First-principles data

* orthorhombic RbLi2Sb (space group No. 59): r2SCAN with spin–orbit coupling SOC-induced valence-band spin splitting 0.00 meV, k-linear spin-splitting coefficient of the valence band 0.00 eV Å, conduction band spin-splitting energy 0.00 meV, conduction-band spin-splitting coefficient α 0.00 eV Å
* triclinic C18H12CrF6 (space group No. 2): r2SCAN with spin–orbit coupling SOC-induced valence-band spin splitting 0.00 meV, k-linear spin-splitting coefficient of the valence band 0.00 eV Å, conduction band spin-splitting energy 0.00 meV, conduction-band spin-splitting coefficient α 0.00 eV Å
* orthorhombic Ca4As3 (space group No. 55): r2SCAN with spin–orbit coupling SOC-induced valence-band spin splitting 0.00 meV, k-linear spin-splitting coefficient of the valence band 0.00 eV Å, conduction band spin-splitting energy 0.00 meV, conduction-band spin-splitting coefficient α 0.00 eV Å
* monoclinic Ga4SiO8 (space group No. 12): r2SCAN with spin–orbit coupling SOC-induced valence-band spin splitting 0.00 meV, k-linear spin-splitting coefficient of the valence band 0.00 eV Å, conduction band spin-splitting energy 0.00 meV, conduction-band spin-splitting coefficient α 0.00 eV Å